Task: estimate the r2SCAN result for CrRh5Pd2 (space group I4/mmm, tetragonal).
Answer: plasma frequency ω_p 6.16 eV, rms Fermi velocity ⟨v_F²⟩^(1/2) 4.44 ×10⁵ m/s, interconnect figure of merit ρλ 6.22 ×10⁻¹⁶ Ω m², ħω_p,min 5.38 eV, highest plasma frequency ω_p in any direction 6.51 eV and product of resistivity and electron mean free path along the most favourable axis 5.65 ×10⁻¹⁶ Ω m²

Q: What does r2SCAN give for Ti3TaN (space group C2/m, monoclinic)?
A: The shear elastic modulus is 66.9 GPa, the elastic modulus (E) is 178 GPa, the ν is 0.33, the ρ is 7.66 g/cc, the B is 171 GPa and the universal anisotropy factor A_U is 2.1.

Q: What does r2SCAN give for LaRhCuGaSn (space group P4/nmm)?
A: The average QTAIM atomic volume of La is 22.5 Å^3, the average QTAIM atomic volume of Rh is 22.4 Å^3, the average QTAIM atomic volume of Cu is 16.8 Å^3, the average QTAIM atomic volume of Ga is 15.5 Å^3 and the average QTAIM atomic volume of Sn is 24.6 Å^3.

Q: What does HSE06 give for KHgF4 (space group I4/mcm, tetragonal)?
A: The maximum absolute site-projected moment within Hg spheres is 0.35 μB and the maximum absolute site-projected moment within F spheres is 0.17 μB.

Q: What does r2SCAN give for YRuGeSi (space group P21/m, monoclinic)?
A: The EFG tensor eigenvalue V_zz for Y is 2.36 ×10²¹ V/m², the electric field gradient asymmetry η at the yttrium nucleus is 0.75, the EFG tensor eigenvalue V_zz for Ru is -3.29 ×10²¹ V/m², the electric field gradient asymmetry η at the ruthenium nucleus is 0.36, the Ru quadrupolar coupling constant C_Q (absolute value) is 36.6 MHz and the highest ν_NQR(Ru) is 10.7 MHz.

Task: estimate the r2SCAN result for La5MgIn3 (space group P63/mcm).
Answer: In 5p orbital occupancy per atom 2.2 and occupied In 5p band centre relative to E_F -1.19 eV

Task: estimate the r2SCAN result for CoPt15Zn4 (space group P4/mmm, tetragonal).
Answer: partial DOS of Co 3d states at E_F per eV and Co atom 0.72, partial DOS of Pt 5d states at E_F per eV and Pt atom 0.86 and partial DOS of Zn 3d states at E_F per eV and Zn atom 0.017

Task: estimate the r2SCAN+U result for K4YPu3O12 (space group P-1).
Answer: atomic volume 15.4 Å³ per atom

Q: What does r2SCAN+rVV10 give for K4HgBr6 (space group P4/mnc)?
A: The first-neighbor distance r(Hg–Br) is 2.54 Å and the first-neighbor distance r(K–Br) is 3.29 Å.

Q: What does r2SCAN+rVV10 give for La4GeAsTe2 (space group P2/m, monoclinic) (remark: metallic, and in good metals electrons carry most of the heat)?
A: The K/μ is 1.73, the compressional wave velocity is 4.21 km/s, the sound velocity v_T (shear mode) is 2.41 km/s, the average elastic wave velocity v_m is 2.67 km/s, the T_Debye is 251 K and the minimum lattice contribution to the thermal conductivity is 0.50 W m⁻¹ K⁻¹.

Task: estimate the r2SCAN result for the 121Sb Mössbauer spectrum of SrMgPd4Sb2 (space group R-3m).
Answer: Sb IS vs. InSb 1.67 mm/s, Sb Mössbauer quadrupole coupling constant e²qQ 1.65 mm/s, EFG tensor eigenvalue V_zz for Sb -3.76 ×10²¹ V/m² and electric field gradient asymmetry η at the antimony nucleus 0.00

Task: estimate the r2SCAN result for Mg2InN (space group P63/mmc).
Answer: plasma frequency ω_p 4.88 eV, rms Fermi velocity ⟨v_F²⟩^(1/2) 7.75 ×10⁵ m/s, interconnect figure of merit ρλ 18.7 ×10⁻¹⁶ Ω m², ħω_p,min 2.03 eV, highest plasma frequency ω_p in any direction 5.80 eV and product of resistivity and electron mean free path along the most favourable axis 14.1 ×10⁻¹⁶ Ω m²

Task: estimate the r2SCAN shifted to the HSE06 gap result for Hf2ZrN4 (space group Cmcm, orthorhombic).
Answer: refractive index in the long-wavelength limit 3.10, high-frequency dielectric constant 9.64, refractive index at 589 nm 3.42, long-wavelength birefringence 0.391, refractive-index anisotropy at 589 nm 0.822 and direct-transition absorption onset at α = 1 × 10⁴ cm⁻¹ 1.55 eV

Q: What does r2SCAN+rVV10 give for Ho2MgSe4 spinel?
A: The shear elastic modulus is 21.4 GPa, the elastic modulus (E) is 57.2 GPa, the ν is 0.34, the ρ is 5.81 g/cc, the B is 59.8 GPa and the universal anisotropy factor A_U is 0.59.

Q: What does r2SCAN give for Ni4Rh4Pt (space group I4/mmm)?
A: The magnetization M is 0.87 μB per atom.

Task: estimate the r2SCAN result for Ti3Fe (space group Immm).
Answer: magnetization 0.092 T and spin polarization at the Fermi level 15 %